gas-phase dissociation GaMe(NMe2)2⁺ → GaMe(NMe2)⁺ + NMe2 by ωB97M-V//ωB97X-D3(BJ) (remark: not checked against measurements) => ΔE$_{diss}$(0 K) 1.99 eV
nickel monosilicide (#62), V_Ni–Cl complex, Cl coordinated by 5 Ni and 1 Si, one Si displaced from its lattice site onto the Ni sublattice by r²SCAN (remark: rough, from a coarse k-mesh) => relaxation volume 13.2 Å^3
gaseous Al(iPr)Cl2, name: dichloro(isopropyl)aluminium by CCSD(T)//ωB97X-D3(BJ) (remark: not checked against measurements) => EA (adiabatic) 0.91 eV, VDE (anion) 1.95 eV
the gas-phase dissociative ionization e⁻ + BF2(OH2) → BF(OH2) + F⁺ + 2 e⁻ by PBE0-D3(BJ)//ωB97X-D3(BJ) (remark: not checked against measurements; a ligand is only loosely held, with no true bond) => thermodynamic threshold (T = 0 K) 22.67 eV